At the r2SCAN meta-GGA level, SrInGe4N7 (space group P31c) (no spin) shows a calculated band gap of 2.15 eV. At the r2SCAN meta-GGA level, orthorhombic BiPbRh (space group Fmmm) shows a calculated band gap of 0.00 eV. According to HSE06 hybrid DFT, tetragonal SnZn8S8Cl4 (space group P-42m) has a calculated band gap of 3.11 eV. At the HSE06 hybrid DFT level, WTeSe (space group P63mc) shows a calculated band gap of 1.44 eV. At the HSE06 hybrid DFT level, CsAs3O6 (space group C2/c) shows a calculated band gap of 5.10 eV. At the HSE06 hybrid DFT level, tetragonal SrTeSe2 (space group P-421m) shows a calculated band gap of 1.75 eV. At the HSE06 hybrid DFT level, KGaZrSe4 (space group C2/m) shows a calculated band gap of 1.72 eV. At the HSE06 hybrid DFT level, tetragonal AlCu5S4 (space group I-4) shows a calculated band gap of 2.38 eV.